Simulation summary

ordered Ga0.4Al0.6P0.4As0.6 in Cm, #8, (010) surface plane, d_slab = 5.9 Å / LDA / VBM depth below vacuum 5.43 eV